At the PET-OMat-S (machine-learned potential) level, CsKReBr6 [F-43m, #216] (remark: not the ground state) shows a cell volume per atom of 35.9 Å^3/atom.
At the r2SCAN level, Zr2AgNi3In2 [P-4m2, #115] shows a cell volume per atom of 16.4 Å^3/atom.
At the rVV10 level, GeS2 (germanium disulfide) [P42/nmc, #137] (P = 3 GPa) shows a computed smallest direct gap of 0.948 eV.
According to PBEsol, ordered NiGe0.5Si0.5 [P4/nmm, #129] ((001)-plane biaxial strain: +3%) has a c of 9.341 Å, a crystal density of 7.219 g/cm³, a mean nearest-neighbor separation of 2.286 Å, a shortest bond length from Ge to its first coordination sphere of 2.342 Å, a longest center-to-vertex distance in the Ge coordination polyhedron of 2.797 Å and a strain component in the direction normal to (001) of -2.036 %.
According to PBEsol, Sr2Au4AgSn3 [P-4m2, #115] has a density of electronic states g(E) within roughly 0.2 eV on either side of the Fermi level of 0.365 states/eV per atom.
At the SevenNet-0 (machine-learned potential) level, Sr5Bi2OTe [P4/mmm, #123] (in the Sr5Bi2OSe lattice) shows an elastic constant C11 of 73.65 GPa, an elastic constant C12 of 31.84 GPa, an elastic constant C13 of 22.67 GPa, an elastic constant C33 of 63.36 GPa and an elastic constant C44 of -1.55 GPa.
According to r²SCAN+rVV10, SnSb2Te4 [R-3m, #166] (uniaxial strain ε = -0.75% along [1-100]) has a strain-induced change in total energy of 0.329 meV per atom and a σ (uniaxial, tension positive) of -0.423 GPa.
According to MACE-MPA-0 (machine-learned potential), Ba2Al2O5 [Immm, #71] has an enthalpy of formation of -2.78 eV atom⁻¹.
According to r²SCAN+D3(BJ), C16H10ZnN4O2 [P-1] has a computed E_gap of 2.64 eV.
At the HSE06 level, Ba6MgLi [I4/mmm, #139] shows an elastic constant C33 of 16.06 GPa, an elastic constant C44 of 8.99 GPa, a Poisson's ratio (Hill) of 0.208, a longitudinal sound speed in the polycrystalline material of 2.472 km/s, a polycrystalline transverse sound velocity of 1.500 km/s and a Debye temperature derived from elastic moduli of 129.3 K.
According to r²SCAN+D3(BJ), SiSe2 [P-3m1] has a computed E_gap of 0.73 eV. When SiSe2 (phase not stated) is measured, the band gap is 2.4 eV.
At the PBEsol level, CoPt4Ni2Cu [P4mm, #99] shows a cell volume per atom of 13.0 Å^3/atom.
According to PBEsol, KNbO3 [Amm2] (at 10 GPa) has an electron effective mass m* of 0.40 m_e.
According to HSE06, EuCoRh4P2 [Immm, #71] has a computed E_gap of 0.00 eV.
At the HSE12s level, Ge2Zn2SeTe3 [P3m1, #156] shows a computed E_gap of 0.48 eV.
According to HSE06+D3, TiCl2 (titanium dichloride) [Fmm2, #42] ((010)-plane biaxial strain: +0.5%) has a longest center-to-vertex distance in the Ti coordination polyhedron of 2.439 Å and a strain component in the direction normal to (010) of -0.264 %.